Calculated properties

ZnIn$_2$SnSb$_4$ (Pc), (100) facet by RPBE (remark: relaxed again to a volume 9% larger than its try's) → DFT-RPBE adsorption energy E$_{ads}$ of H 0.45 eV
Zr$_4$Ga$_3$Ge (Pmm2), (001) facet by RPBE → DFT-RPBE adsorption energy E$_{ads}$ of H -0.341 eV
Heusler Ni$_2$MnSn (Fm-3m), (110) facet, slab: large by RPBE → DFT-RPBE adsorption energy E$_{ads}$ of H -0.451 eV, RPBE-calculated adsorption energy E$_{ads}$ for CO -1.24 eV, energy of adsorption of H minus that of CO using the Hammer–Hansen–Nørskov revised PBE (RPBE) functional 0.79 eV
YIrO$_4$ (P2/c), (11-1) facet, slab: large by RPBE → DFT-RPBE adsorption energy E$_{ads}$ of H -1.35 eV, RPBE-calculated adsorption energy E$_{ads}$ for CH$_3$ 0.07 eV, energy of adsorption of H minus that of CH$_3$ using the Hammer–Hansen–Nørskov revised PBE (RPBE) functional -1.42 eV
BaGaAlTe$_4$ (P4/nbm), (100) facet by RPBE (remark: relaxed again to a volume 10% larger than its try's) → DFT-RPBE adsorption energy E$_{ads}$ of H 1.30 eV
YHf$_4$N$_6$ (Cmcm), (130) facet by RPBE → DFT-RPBE adsorption energy E$_{ads}$ of H -0.35 eV
FeB (Cmcm), (111) facet by RPBE → DFT-RPBE adsorption energy E$_{ads}$ of H -0.22 eV, RPBE-calculated adsorption energy E$_{ads}$ for OH -0.37 eV, energy of adsorption of H minus that of OH using the Hammer–Hansen–Nørskov revised PBE (RPBE) functional 0.15 eV
Fe$_2$Co$_3$Al (Cmmm), (100) facet, slab: large by RPBE → DFT-RPBE adsorption energy E$_{ads}$ of H -0.51 eV
AcIr$_2$Ga$_4$ (Pnma), (101) facet by RPBE → DFT-RPBE adsorption energy E$_{ads}$ of H -0.552 eV, RPBE-calculated adsorption energy E$_{ads}$ for CO -1.76 eV, energy of adsorption of H minus that of CO using the Hammer–Hansen–Nørskov revised PBE (RPBE) functional 1.21 eV
Mg$_7$In$_2$ (P-31m), (2-1-11) facet by RPBE → DFT-RPBE adsorption energy E$_{ads}$ of H -0.08 eV
LaMn2Ge2 (I4/mmm), (103) surface by RPBE → DFT-RPBE adsorption energy E$_{ads}$ of H 0.03 eV, DFT-RPBE adsorption energy E$_{ads}$ of N 0.17 eV, DFT-RPBE ΔΔE_ads(H − N) -0.14 eV
hcp Sc (P63/mmc), (0001) surface by RPBE → DFT-RPBE adsorption energy E$_{ads}$ of H -0.98 eV, RPBE-calculated adsorption energy E$_{ads}$ for OH -2.43 eV, energy of adsorption of H minus that of OH using the Hammer–Hansen–Nørskov revised PBE (RPBE) functional 1.45 eV
Ni$_3$Pt$_4$Sn (I4/mmm), (114) facet by RPBE → DFT-RPBE adsorption energy E$_{ads}$ of H -0.44 eV, DFT-RPBE adsorption energy E$_{ads}$ of S -1.55 eV, DFT-RPBE ΔΔE_ads(H − S) 1.11 eV
Ta$_4$AlC$_2$ (Cmcm), (130) facet by RPBE → DFT-RPBE adsorption energy E$_{ads}$ of H -0.98 eV
V$_5$Se$_4$ (C2/m), (20-1) facet by RPBE → DFT-RPBE adsorption energy E$_{ads}$ of H 0.47 eV, DFT-RPBE adsorption energy E$_{ads}$ of S -0.08 eV, DFT-RPBE ΔΔE_ads(H − S) 0.55 eV
Heusler Co$_2$FeGa, (110) facet by RPBE → DFT-RPBE adsorption energy E$_{ads}$ of H -0.64 eV, DFT-RPBE adsorption energy E$_{ads}$ of S -2.13 eV, DFT-RPBE ΔΔE_ads(H − S) 1.50 eV
Fe2AlB2 (Cmmm), (111) surface by RPBE → DFT-RPBE adsorption energy E$_{ads}$ of H -0.34 eV, RPBE-calculated adsorption energy E$_{ads}$ for OH -0.39 eV, energy of adsorption of H minus that of OH using the Hammer–Hansen–Nørskov revised PBE (RPBE) functional 0.04 eV
Ta4Nb2C5 (C2/m), (10-1) surface by RPBE → DFT-RPBE adsorption energy E$_{ads}$ of H -0.29 eV
ErPd₂Si₂ (I4/mmm) by RPBE → DFT-RPBE adsorption energy E$_{ads}$ of H -0.26 eV
Hf$_4$ZrC$_5$ (I4/m), (310) facet, slab: large by RPBE → DFT-RPBE adsorption energy E$_{ads}$ of H -0.42 eV
MnFeCo$_2$ (P4/mmm), (100) facet by RPBE → DFT-RPBE adsorption energy E$_{ads}$ of H -0.64 eV, DFT-RPBE adsorption energy E$_{ads}$ of N -0.90 eV, DFT-RPBE ΔΔE_ads(H − N) 0.26 eV
Hf$_2$SnC MAX phase, (0001) facet, slab: large by RPBE → DFT-RPBE adsorption energy E$_{ads}$ of H -1.311 eV
FeCo$_3$Al$_2$ (P4/mmm), (110) facet by RPBE → DFT-RPBE adsorption energy E$_{ads}$ of H -0.50 eV, DFT-RPBE adsorption energy E$_{ads}$ of N -0.49 eV, DFT-RPBE ΔΔE_ads(H − N) -0.003 eV
Hf2CuAs (P21/m), (111) surface by RPBE → DFT-RPBE adsorption energy E$_{ads}$ of H -0.81 eV
Zr$_6$Rh$_7$Ga$_{16}$ (Fm-3m), (111) facet, slab: large by RPBE → DFT-RPBE adsorption energy E$_{ads}$ of H -1.34 eV, RPBE-calculated adsorption energy E$_{ads}$ for OH -2.298 eV, energy of adsorption of H minus that of OH using the Hammer–Hansen–Nørskov revised PBE (RPBE) functional 0.95 eV
Ti$_3$GaN (Cmcm), (130) facet by RPBE → DFT-RPBE adsorption energy E$_{ads}$ of H -1.035 eV
Nb$_3$Te$_2$ (I4/mmm), (001) facet by RPBE → DFT-RPBE adsorption energy E$_{ads}$ of H 0.30 eV, DFT-RPBE adsorption energy E$_{ads}$ of Cl 0.31 eV, DFT-RPBE ΔΔE_ads(H − Cl) -0.01 eV
SrNiAl$_2$ (Cmcm), (010) facet by RPBE → DFT-RPBE adsorption energy E$_{ads}$ of H -0.49 eV, DFT-RPBE adsorption energy E$_{ads}$ of S -2.446 eV, DFT-RPBE ΔΔE_ads(H − S) 1.96 eV
Sm3Pd2Ge3 (Cmcm), (010) surface by RPBE → DFT-RPBE adsorption energy E$_{ads}$ of H -0.05 eV
Zr$_3$Te (I-4), (110) facet by RPBE → DFT-RPBE adsorption energy E$_{ads}$ of H -0.94 eV
ScRhSb (Pnma), (101) facet by RPBE → DFT-RPBE adsorption energy E$_{ads}$ of H -0.23 eV
Hg$_3$CdTe$_4$ (P-43m), (100) facet by RPBE (remark: relaxed again to a volume 11% larger than its try's) → DFT-RPBE adsorption energy E$_{ads}$ of H 0.98 eV